Calculated properties

Task: estimate the r2SCAN result for an O atom (bonded to 3 Ga; 3.48 Å from the defect) at interstitial H (charge +1; as a hydroxyl; nearest metals Ga at 2.5 Å, Ga at 2.6 Å, Ga at 2.9 Å, Ga at 3.0 Å and Ga at 3.3 Å) in amorphous Ga2O3 (remark: such values missed their lab check; a learned potential made the glass).
Answer: ¹⁷O quadrupolar coupling constant C_Q 6.44 MHz and η$_{Q}$ 0.30

Q: What does r²SCAN + Landauer transport give for the Sn-on-Ru substitutional defect at a CsCl-type RuAl Σ5 (310)[001] symmetric tilt CSL boundary (GB solute coverage = 1.18 atoms nm⁻²) (remark: this method missed its lab check on pure metals' clean boundaries; may not be converged)?
A: The added area-specific resistance vs. the undoped boundary is 0 fΩ m², the resistance-area product is 2.40 fΩ m², the electron reflection coefficient R (mean) is 75.8 % and the Landauer conductance per unit area is 0.3163 ×10¹⁵ S/m².

Q: What does DLPNO-CCSD(T)/CBS//B3LYP-D4 plus ωB97M-V/SMD solvation give for the aqueous reaction of H$_{3}$PO$_{4}$ with Si(NH$_{2}$)$_{3}$–NHSiH$_{3}$ (a molecular model of silicon nitride) to cleave the Si–N linkage (3 extra explicit H2O, [etchant] = 1 M, associative pathway) (remark: this method missed its lab check)?
A: The ΔG(separated reactants → reactant complex) at 25 °C is -3.4 kJ/mol, the free energy of the Si–O bond-forming transition state TS1 relative to the isolated reactants at 25 °C is 16.0 kJ/mol, the Gibbs free energy of the first intermediate (adduct) relative to the separated reactants at 25 °C is -31.9 kJ/mol, the Gibbs energy ΔG at 25 °C of transition state 2 (2 hydrogen transfers) referenced to infinitely separated reactants is -6.9 kJ/mol, the free energy of intermediate 2 (an adduct) with respect to the isolated reactants at 25 °C is -62.6 kJ/mol and the free energy at 25 °C of the third activated complex (2 hydrogen transfers) with the separated reactants taken as zero is 0.5 kJ/mol.

Task: estimate the LAK on r²SCAN geometries result for an In atom (neighbours O at 2.06, 2.10, 2.12, 2.14 and 2.21 Å; nearest metal Ga at 3.08 Å; 5.08 Å from the defect) at an O vacancy (charge +1; the missing O was bonded to 1 In, 1 Ga and 2 Zn; nearest metals Ga at 1.7 Å, In at 2.4 Å, Zn at 2.4 Å, Zn at 2.9 Å and Zn at 3.4 Å) in melt-quenched amorphous InGaZnO$_{4}$ (quench rate 270 K/ps) (remark: not checked against measurements; a learned potential made the glass; the structure isn't a minimum in HSE06; the isotropic part lacks core polarization; this form is never the stable one in HSE06).
Answer: ¹¹⁵In hyperfine tensor average (A$_{xx}$ + A$_{yy}$ + A$_{zz}$)/3 53.0 MHz, ¹¹⁵In A-tensor principal value (smallest by absolute value) 51.4 MHz, principal ¹¹⁵In hyperfine coupling constant of intermediate magnitude 51.8 MHz and principal hyperfine parameter A$_{ii}$ of ¹¹⁵In (largest in magnitude) 55.9 MHz

Q: What does RPBE on r²SCAN geometries give for In on Ti's site in amorphous TiN (mean over sites) (remark: not checked against measurements; a learned potential made the glass; sites were chosen for an easy hop of the host's atom)?
A: The binding energy to a neighboring Ti vacancy (positive = attractive) is 0.20 eV.

Task: estimate the HSE06 result for the H$_{\mathrm{i}}$–F$_{\mathrm{O}}$ pair in hafnium zirconate (Pc) (polar orthorhombic phase, Hf and Zr in alternate (001) planes, charge -1, spin 1/2, on the O site with 1 Hf and 2 Zr at a mean 2.11 Å, about C1 symmetry, nucleus: O with 2 Hf at 2.11 to 2.22 Å and 2 Zr at 2.15 to 2.27 Å, 2.15 Å from the atom with the most spin) (remark: this charge is never the stable one).
Answer: isotropic ¹⁷O hyperfine constant A$_{iso}$ -1.04 MHz, axial component of the ¹⁷O hyperfine tensor, (A∥ − A$_{iso}$)/2 -3.26 MHz, C$_{Q}$(¹⁷O) -1.32 MHz, quadrupolar asymmetry parameter η$_{Q}$ 0.30, spin-up minus spin-down electron count in the atom's Voronoi cell 0.044 electrons and PAW-sphere p spin population of the atom 0.009 electrons

Q: What does PBEsol give for the Σ13 (111) twist grain boundary in diamond-cubic Si (remark: not checked against measurements)?
A: The σ$_{GB}$ (grain boundary energy) is 0.511 J/m2.

Task: estimate the LAK on r²SCAN geometries result for an O atom (bonded to 4 Ga at 1.91 to 2.16 Å) in amorphous Ga-Zn oxide (Ga:Zn = 5:1) (defect-free, quenched sample 1) (remark: such values missed their lab check; a learned potential made the glass).
Answer: ¹⁷O quadrupolar coupling constant C_Q -2.63 MHz

Task: estimate the transition-state theory on r²SCAN+rVV10 (no better than guessing on published processes) result for the initial uptake of WF6 after the inhibitor bis(dimethylamino)dimethylsilane (100 Pa; a layer with a one-molecule gap in each cell wherever it stays) on pristine TiN(100) against an amorphous SiO$_{2}$ surface carrying 4.1 OH groups per nm² (p$_{precursor}$ = 10 Pa) (remark: this method missed its lab check on sticking probabilities; first steps on ideal surfaces, not a film's selectivity; one patch of a glass that a learned potential made; the slab has a lower form; this approach missed its lab check on selectivity).
Answer: log₁₀ of the uptake-rate ratio of TiN(100) to SiO$_{2}$ at 250 °C 8.8

Task: estimate the LAK on r²SCAN geometries result for an O atom (bonded to 1 Ga and 2 Zn; 3.46 Å from the defect) at an O vacancy (charge 0; the missing O was bonded to 2 Ga and 1 Zn; nearest metals Ga at 1.3 Å, Ga at 1.7 Å, Zn at 2.3 Å, Ga at 3.1 Å and Zn at 3.1 Å) in a-In–Ga–Zn–O with cation ratio In:Ga:Zn = 1:3:6 (remark: such values missed their lab check; a learned potential made the glass).
Answer: ¹⁷O quadrupolar coupling constant C_Q 4.53 MHz

Q: What does HSE06 give for yttrium- and gadolinium-doped Pca2_1 HfO$_{2}$ with the two dopants on 3.12% and 3.12% of the cation sites respectively and 1.56% of the O sites vacant for charge compensation (stress-free, Hf$_{30}$YGdO$_{63}$ SQS supercell, one configuration) (remark: not checked against measurements; 4f levels left out)?
A: The calculated band gap (counting any defect levels) is 4.98 eV.

Task: estimate the scalar-relativistic r²SCAN result for an isolated pair of neutral Cs and La atoms (lowest electronic state found, spin-unrestricted).
Answer: ⟨S²⟩ value at R = 0.35 Å 1.01, ⟨S²⟩ value at R = 0.4 Å 0.83, ⟨S²⟩ value at R = 0.45 Å 2.00, ⟨S²⟩ value at R = 0.5 Å 0.00, ⟨S²⟩ value at R = 0.6 Å 0.00 and ⟨S²⟩ value at R = 0.7 Å 1.00